Computed values

An In atom (neighbours O at 2.03, 2.11, 2.21, 2.24 and 2.27 Å; nearest metal Ga at 2.91 Å; 4.86 Å from the defect) at an O vacancy (charge +1; the missing O was bonded to 1 In, 1 Ga and 1 Zn; nearest metals In at 2.3 Å, Zn at 2.3 Å, Ga at 2.6 Å, Zn at 3.2 Å and Zn at 3.4 Å) in a-InGaZnO4 (low density, 5.53 g/cc) was studied in HSE06 on r²SCAN geometries (remark: not checked against measurements; a learned potential made the glass; it may ionize in a larger cell; this method's Ga and In couplings were 30 to 70% too small in two measured radicals; the isotropic part lacks core polarization), where its isotropic hyperfine parameter a for In-115 equals 91.0 MHz, its ¹¹⁵In hyperfine coupling tensor principal component (smallest in magnitude) equals 88.0 MHz, its ¹¹⁵In hyperfine coupling tensor principal component (intermediate in magnitude) equals 89.0 MHz and its principal ¹¹⁵In hyperfine coupling constant of greatest magnitude equals 95.0 MHz.